DFT results

formula & space group & case & theory & remark & κ$_{L}$ at 200 K [W/(m K)] & κ$_{L}$ at 400 K [W/(m K)] & κ$_{L}$ at 600 K [W/(m K)] \\
\hline
wurtzite InN & P6$_{3}$mc & Mo incorporated on the In sublattice (Mo$_\text{In}$), charge state +3, free-carrier scattering neglected, defect concentration 1 × 10²⁰ cm⁻³, directionally averaged & PBEsol (partly with r²SCAN force constants) + T-matrix and Boltzmann transport & the same calculation in r2SCAN missed its lab check on dopants that give free carriers; the defect's scattering is probably a little low; the change in the bonds probably reaches beyond the atoms calculated; from a small supercell, whose images affect the defect strongly; the host's gap nearly or wholly closes in this functional & 72.2 & 39.3 & 27.7 \\